Calculated properties

a mean-field microkinetic model on rev-vdW-DF2 (worse than guessing on published processes) predicts that thermal ALD of TiSi2 on Si-terminated C49-TiSi2(021) (axes a < c < b) from Ti(N(CH3)2)3Cp, then SiH4, then H2 (doses: 10 Pa for 2 s then 100 Pa for 10 s then 100 Pa for 10 s, with 5 s purges) (remark: this model missed its lab check; the model has no sink for the precursor's carbon, so any that stays limits growth; no growth of TiSi2, with solid SiC favoured; that may be false, as this functional puts deposition too far uphill) has a net areal density of Si atoms added per cycle at 300 °C of 0.00 atoms/nm², a net areal density of Ti atoms added per cycle at 300 °C of 0.00 atoms/nm², a net areal density of Si atoms added per cycle at 400 °C of 0.00 atoms/nm² and a net areal density of Ti atoms added per cycle at 400 °C of 0.00 atoms/nm².